DD-RSH-CAM predicts that Ti substituting for Sb in monoclinic BiSbTe3 (P2/m) (alloy with an ordered atomic arrangement) has a dNN(Ti–Te) at q = 0 of 2.88 Å, an off-centre displacement of the Ti atom at charge 0 of 0.20 Å, a dNN(Ti–Te) at q = -1 of 2.95 Å and an off-centre displacement of the Ti atom at charge -1 of 0.12 Å.